At the r²SCAN level, an O atom (bonded to 1 In, 1 Ga and 2 Zn; 3.76 Å from the defect) at an O vacancy (charge +2; the missing O was bonded to 2 In and 1 Zn; nearest metals Zn at 2.0 Å, In at 2.5 Å, In at 2.6 Å, Zn at 2.8 Å and Zn at 3.0 Å) in amorphous InGaZnO₄ cooled from the melt at 270 K/ps (remark: such values missed their lab check; a learned potential made the glass; includes a lasting rearrangement of the glass; the sign means little, as η is near 1) shows a ¹⁷O QCC (C_Q) of 3.12 MHz and an EFG tensor asymmetry of 0.92.